We ran PBEsol ΔSCF on r2SCAN+rVV10 geometries on a surface Zn atom (bonded to 3 O, and to O of the adsorbate; 1.3 Å below the adsorbate-free surface's top heavy atom) beside reacted H2O2 (split into HO2 (on Zn) and H (on O)) on bare amorphous InGaZnO4 (coverage 0.86 per nm²) (remark: its lab check passed, but had no case like this; one small patch, and a learned potential made the glass; other products may be lower) and found that its Zn 2p3/2 binding energy shift relative to the substrate peak is 0.63 eV.

We ran r2SCAN ΔSCF on r2SCAN+rVV10 geometries on a surface Zn atom (bonded to 3 O, and to Cl of the adsorbate; 1.3 Å below the adsorbate-free surface's top heavy atom) beside reacted AlMe2Cl (split into C2H6Al (on O) and Cl (on Zn)) on hydroxylated wurtzite ZnO(0001), with 5.6 bridging OH per nm² (coverage 0.92 per nm²) (remark: its lab check passed, but had no case like this; the slab has an unscreened polarization field; the slab's own field lowers the top's lines by roughly 0.2 eV against the substrate's; other products may be lower) and found that its Zn 2p3/2 binding energy shift relative to the substrate peak is 0.44 eV and its initial-state component of the Zn 2p3/2 binding energy shift with respect to the substrate line is 0.33 eV.